Computed values

Within transition-state theory on rev-vdW-DF2//r2SCAN+rVV10, the reaction [C5H9O2]* + HfCp(NMe2)3 → NMe2* + [C5H9O2]Hf(C5H5)(NMe2)2 (HfCp(NMe2)3 = (cyclopentadienyl)tris(dimethylamido)hafnium) at a full inhibitor layer of pivalic acid (bound by tBuCOOH + OH* → C5H9O2* + H2O; 2.8 per nm²) on amorphous SiO2 surface with an OH density of 4.1 nm⁻² (1.45 nm² cell, gas at 10 Pa) (remark: not checked against measurements; a spectator ligand has slipped on or left its metal; one patch of a glass that a learned potential made; the slab has a lower form; with estimated vibrations) is found to have a log10 of net reaction events per site per second at 150 °C, disregarding competing reactions of -27.0, a log10 of net reaction events per site per second at 250 °C, disregarding competing reactions of -23.0 and a log10 of net reaction events per site per second at 350 °C, disregarding competing reactions of -20.3.